First-principles data

BaSrTi2Se6 (P4/mmm, #123) | SevenNet-l3i5 (machine-learned potential) | E_form: -1.4 eV atom⁻¹
Ba2ZrTiO6 (P4/mmm, #123), under uniaxial strain of -2% in the [001] direction | PET-MAD-S 1.6+D3(BJ) (machine-learned potential) | energy relative to the unstrained structure: 5.066 meV per atom | uniaxial stress (tension positive): -6.107 GPa
Ag2ZnSiSe4 (I-4, #82) | PET-OMat-S (machine-learned potential) | minimum optical phonon frequency ω_min at the Γ point (imaginary modes negative): 26.24 cm^-1
ordered Sc0.5In0.5N (P3m1, #156) | DFT (LDA) | theoretical bandgap: 1.6 eV
BaPbZr2O6 (Pmm2, #25) | DFT-PBE | cell parameter a: 4.205 Å | lattice parameter b: 8.402 Å | cell parameter along the c axis: 4.248 Å | density: 6.893 g/cc | mean nearest-neighbour distance: 2.193 Å | minimum distance from Ba to its nearest neighbors: 2.890 Å
IrRhAl2 (P4/mmm, #123) | MACE-MPA-0 (machine-learned potential) (remark: without LO-TO splitting) | top zone-centre optical mode: 387 cm^-1
CSi9 (R3m, #160) | MACE-MPA-0 (machine-learned potential) | E_form: 0.2 eV atom⁻¹
Sr2HfZrO6 (I4/m, #87), (001) biaxial strain, ε = -0.8% | DFT-r2SCAN | energy relative to the unstrained structure: 1.701 meV per atom | avg. in-plane stress (+ = tension): -2.500 GPa
Sr2NbTiO6 (P4/mmm, #123) | DFT-r2SCAN | DOS within ~0.2 eV of EF: 0.193 states/eV per atom
Rb3Bi (Fm-3m, #225), external pressure of 2 GPa | DFT-r2SCAN | direction-averaged hole mass mh (harmonic mean): 0.824 m_0
CuNi7C2 (P4/mmm, #123) | AM05 (remark: doubtful) | DOS at the Fermi level: 1.160 states/eV per atom
K5Cd2As3 (I4/mmm) | PET-OMat-S (machine-learned potential) | E_form: -0.3 eV atom⁻¹
Ga3N2P (P3m1, #156), -3% (0001) biaxial strain, out-of-plane dimension fixed | DFT-PBEsol | mean nearest-neighbour distance: 2.007 Å | minimum distance from N to its nearest neighbors: 1.923 Å | maximum distance from N to its first-shell neighbors: 1.984 Å
ordered Zr0.75Ti0.25O2 (Amm2, #38) | HSEsol | theoretical Eg (direct): 4.353 eV
Pb3ZrTi2O9 (Pmm2, #25) | LAK | theoretical bandgap: 2.7 eV
Pt4B3 (C2/c, #15), keeping the Ni4B3 lattice | DFT-PBEsol | DOS within ~0.4 eV of EF: 0.219 states/eV per atom